Crystal & Case & Theory & Remark & ΔE of the deepest bound state found vs. the separated reactants [eV] & Energy change from the most tightly bound state found to the separated products [eV] \\
\hline
fluorinated α-Al2O3 (0001) surface with an F coverage of 10.2 nm⁻² & ligand transfer F* + HCl → Cl* + HF, which hands Cl to a top Al atom (originally bonded to 2 O and 2 F), periodic surface cell, 1.37 nm² in area & r2SCAN+rVV10 & not checked against measurements; the starting site has a lower form & -0.69 & 0.90 \\